First-principles data

We ran HSE06+rVV10 on r²SCAN+rVV10 geometries on one Zn atom on free-standing monolayer 1H-WSe2 with two neighbouring empty Se columns (where it lands, in a periodic sheet of 77 atoms) and found that its HOMO energy relative to the vacuum level on the atom's side is -5.48 eV and its lowest unoccupied level relative to vacuum on the atom side is -4.38 eV. When the gas-phase dissociative electron attachment e⁻ + EtPO3H2 → CH3CHP(O)(OH)2⁻ + H (parent molecule: ethylphosphonic acid) is calculated with r²SCAN-D4//ωB97X-D3(BJ) (remark: not checked against measurements), the thermodynamic threshold (T = 0 K) is 2.63 eV.